{"compound": "HfZrTiN3", "space_group": "P3m1", "system": "ε_[0001] = -2%, uniaxial", "method": "LDA", "electronic DOS in a window of about ±0.2 eV centered on the Fermi energy [states/eV per atom]": 0.332}
{"compound": "LiGaV2O7", "space_group": "C2", "method": "r2SCAN", "net magnetic moment μ [μB/atom]": 0.0}
{"compound": "NiSbTe4", "space_group": "P2/m", "system": "-0.8% biaxial strain in the (010) plane", "method": "PBEsol", "electronic DOS in a window of about ±0.2 eV centered on the Fermi energy [states/eV per atom]": 0.597}
{"compound": "orthorhombic tridymite (SiO2)", "space_group": "C222_1", "system": "ε_[010] = +1.5%, uniaxial", "method": "revPBE", "remark": "doubtful", "harmonic mean of the directional hole effective masses [m_0]": 2.721}